DFT results

| compound | symmetry | case | theory | calculated minimum direct energy gap [eV] |
|---|---|---|---|---|
| HfGe₂TiO₈ | C2/m | -1% (010) biaxial strain | GW (G₀W₀@PBE) | 3.159 |
| MoWS₄ | - | 2D sheet | HSE06@PBE | 2.286 |